With HSE, we obtain for an O vacancy with added H near the interface of amorphous SiO2 on amorphous InGaZnO4 (model 2) (5.7 Å into the amorphous SiO2 from interface 2) (remark: one site in one model; the passivant doesn't stay bonded at the defect; its depth differs with its charge; this method missed its lab check) an Et − Ev (+3/+1), a-InGaZnO4 of 1.74 eV.